At the r2SCAN with HSE06 band edges level, a F interstitial in rutile F$_{2}$Mg (space group P4$_{2}$/mnm, no. 136) shows a (+/0) donor level above the valence band of 0.80 eV, a (+/0) donor level below the conduction band of 8.68 eV, a (0/−) acceptor level above the valence band of 3.17 eV and a (0/−) acceptor level below the conduction band of 6.31 eV. At the r²SCAN level, the (100) surface of Sm2(CN2)3 (space group C2/m) (ending in N over C, from the bulk band edges) (remark: 4f levels left out) shows a VBM depth below vacuum of 5.75 eV. According to r²SCAN, a randomly mixed alloy of Ca$_{0.65}$Sr$_{0.35}$MoO$_{4}$ (space group I4$_{1}$/a, no. 88) has a mean first-shell distance R for Ca–O pairs of 2.48 Å and a mean first-shell distance R for Sr–O pairs of 2.56 Å. According to r²SCAN, the (100) surface of alpha-Sr2V2O7 (space group P-1) (ending in 2 O over O) has an E$_{SS}$ − E$_{V}$ (filled surface states) of 0.68 eV and a scalar surface stress ½ Tr f (positive if tensile) of 0.5 N/m. At the r²SCAN level, a (0 0 1)-oriented surface of In$_{3}$Rh$_{4}$Ti (space group I4/mmm, no. 139) (outermost layer a half layer of In, subsurface 2 Rh) shows an outward relaxation of surface In atoms relative to the slab center of -0.29 Å. At the r2SCAN+rVV10 level, H$_{2}$S$_{2}$Sr (space group P$\bar{3}$m1, no. 164) shows a calculated bandgap in the monolayer limit of 4.53 eV and a calculated minimum direct band gap of the monolayer of 4.54 eV. At the HSE06 level, the Sn-Zn pair (Sn$_{In}$–Zn$_{In}$) in ZB InP shows a pairing energy (p-type limit, E$_{F}$ = E$_{v}$, positive = bound) of 0.30 eV, a pairing energy (E$_{F}$ = E$_{v}$ + E$_{g}$/2, positive = bound) of 0.30 eV, a pairing energy (n-type limit, E$_{F}$ = E$_{c}$, positive = bound) of 0.30 eV and a pairing energy (neutral pair from neutral constituents, positive = bound) of 1.65 eV. At the r²SCAN level, a (0 0 1)-oriented surface of AlO$_{3}$Sc perovskite (outermost layer O, subsurface 2 O and Sc) shows an outward relaxation of surface O atoms relative to the slab center of -1.12 Å.